Computed values

According to DFT-PBEsol, orthorhombic SnHf2O6 (C222) has a calculated energy band gap of 3.68 eV.
At the WC level, Li4SiGeO6 (Cm) shows a calculated E_g (direct) of 4.466 eV.
At the DFT-PBE level, tetragonal Ca4SiI2Br2 (P-42m) shows an E_form of -1.15 eV atom⁻¹.
At the DFT (LDA) level, the (010) surface of InGa5As6 (Cm) (12.2 Å film) (remark: doubtful: it includes the strain energy of another functional's geometry) shows a surface energy σ of 0.78 J/m2.
According to PBE+D3(BJ), monoclinic ZrTiSe2Te2 (Pm) has a V/N of 24.5 Å³/atom.
According to LAK, monoclinic potassium iododichloride (P2_1/c) has a calculated largest energy gap near the Fermi level of 2.819 eV and a calculated energy gap between occupied and unoccupied states of 2.819 eV.
At the DFT-PBEsol level, N-site C (C_N) (next to 2 Hf and 4 Zr) in tetragonal HfZrN2 (P4/mmm) (under +1% of biaxial strain in the (001) plane, 1 in 16) (remark: doubtful) shows an energy of substitution of 1.50 eV.
According to MACE-MPA-0+D3(BJ) (machine-learned potential), the neutral Bi vacancy (V_Bi) in tetragonal bismuth oxysulphide (I4/mmm) (25-atom cell, from the pure elements) has an energy of formation of 5.03 eV.
According to DFT-PBEsol, the neutral B interstitial (B_i) in trigonal Ti2HfCN2 (P3m1) (24-atom cell) has a largest host-atom relaxation distance of 0.444 Å.
According to LAK, fcc platinum (remark: doubtful) has a density of states within about 0.4 eV of the Fermi energy of 1.540 states/eV per atom.
According to DFT-PBE, a trigonal copper indium oxide(11-20) slab (P3m1) (3.4 Å film) has a surface energy σ of 0.59 J/m2.
At the DFT-PBE level, the (10-10) surface of anti-CdI2-type Ti2O (P-3m1) (10.2 Å film) shows a density of states within about 0.2 eV of the Fermi energy of 1.210 states/eV per atom.